First-principles data

Formula & Case & Theory & Remark & Result \\
\hline
HBr-mediated Ti–O bond scission in the TiO$_2$ model cluster Ti(OH)$_3$-OTi(OH)$_3$ in water & with 3 extra waters treated explicitly, 1 mol L⁻¹ preassembled etchant, metal first coordinates the incoming group & PBE0-D3(BJ)/SMD//B3LYP-D4 & this method missed its lab check; the change with temperature is unreliable; rough, as its top isn't a saddle; the metal has fewer neighbors than in many solids, so may react far more easily than its film; the metal may hold too few waters; ωB97M-V's barriers on metals are below measured ones; forms with a further bridge, which can be much lower, were left out & common logarithm of the transition-state theory (TST) rate per bond per second with 1 molar pre-associated etchant at 80 °C 5.1 \\
fluorinated m-HfO$_2$($\bar{1}$11) at a coverage of 18.3 F atoms nm⁻² & C atom (bonded to 2 H, C and Zn; C-C 1.53 Å, C-Zn 1.96 Å) of intact adsorbed ZnEt2, surface coverage 0.76 nm⁻² & HSE06 ΔSCF on r2SCAN+rVV10 geometries & not checked against measurements; the surface is metastable, as it has a lower form; a bond of the surface opens & C 1s BE shift from C bonded to 2 H, C and Zn in gaseous ZnEt2 0.21 eV \\